According to vdW-DF-C09, YAlO₃ in P2₁/m (remark: doubtful) has a hole mass (harmonic mean over directions) of 1.855 m_e.
According to DFT (PBEsol), YLuNbAsO₈ in I4̄m2 has a hole mass (harmonic mean over directions) of 6.324 m_e, a shear modulus (Hill average) of 49.47 GPa, a Young's modulus (Hill average) of 132.5 GPa, an elastic constant C11 of 235.5 GPa and an elastic constant C12 of 55.70 GPa.
At the SOGGA11 level, Sr₂AuP in Fm3̄m shows a hole mass (harmonic mean over directions) of 0.173 m_e, a shear modulus (Hill average) of 24.69 GPa, a Young's modulus (Hill average) of 60.72 GPa, an elastic constant C11 of 90.37 GPa and an elastic constant C12 of 10.94 GPa.
According to WC, BeAg₂GeS₄ in I4̄ (remark: doubtful) has a hole mass (harmonic mean over directions) of 0.545 m_e.
According to DFT (LDA), MgPb₂Sn₃Te₆ in C2/m has a hole mass (harmonic mean over directions) of 0.151 m_e.
According to r²SCAN+D3(BJ), MgP₂O₆ in C2/m has a hole mass (harmonic mean over directions) of 2.031 m_e.
According to rev-vdW-DF2, BaSrCl₄ in R3̄m has a hole mass (harmonic mean over directions) of 1.228 m_e, a shear modulus (Hill average) of 12.82 GPa, a Young's modulus (Hill average) of 34.18 GPa, an elastic constant C11 of 49.53 GPa, an elastic constant C12 of 25.13 GPa and an elastic constant C13 of 27.61 GPa.
According to v2-sregTM, RbK₂Nb₃O₉ in P3m1 (remark: doubtful) has a hole mass (harmonic mean over directions) of 1.714 m_e.